Calculations on Ag5BiS4 [Cmc21] with HSEsol yield a calculated smallest direct gap of 1.069 eV.

With PBE, we obtain for LaYSc₂O₆ [P3̄m1] (+1.8% shear strain between [11-20] and [0001]) a calculated smallest direct gap of 3.273 eV.

With LDA, we obtain for SnZnO2 [P4mm] a volume of 16.1 Å³/atom.

With SevenNet-0 (machine-learned potential), we obtain for Ba2LaNbO6 [C2/m] (-2.4% biaxial strain in the (010) plane, other dimensions held) an energy relative to the unstrained cell of 17.48 meV/atom and a mean in-plane stress, positive in tension of -7.444 GPa.

With PBE, we obtain for Sc₂InN₃ [I4/mmm] a shear modulus (Hill average) of 122.3 GPa, a Young's modulus (Hill average) of 300.3 GPa, an elastic constant C11 of 372.6 GPa, an elastic constant C12 of 69.67 GPa and an elastic constant C13 of 116.7 GPa.

With CHGNet 0.3.0 (machine-learned potential), we obtain for CoNi₃Si₄ [Pm] (remark: doubtful: it relaxed to a cell whose proportions differ from the given one's by over 8%) a volume of 12.0 Å³/atom.

With r²SCAN, we obtain for Al₂GeGa₅ [P3m1] a density of states within about 0.2 eV of the Fermi level of 0.285 states/eV per atom.

Calculations on W3PtS2Se6 [P3m1] with PBE+D3(BJ) yield an energy of formation of -0.46 eV/atom.

With PBEsol, we obtain for a two-dimensional structure of H₂ZnO₂ a calculated band gap of 2.24 eV.

Calculations on RbCuTe [P4/nmm] (+0.5% biaxial strain in the (001) plane) with PBE yield a calculated band gap of 0.55 eV.

Calculations on WSSe [P3̄m1] (+3% biaxial strain in the (0001) plane) with GFN1-xTB (tight binding) yield an energy relative to the unstrained cell of 20.76 meV/atom and a mean in-plane stress, positive in tension of 5.903 GPa.

Calculations on ordered ReSe₁.₅Te₀.₅ [Pmn2₁] with PBE+D3(BJ) yield an energy of formation of -0.01 eV/atom.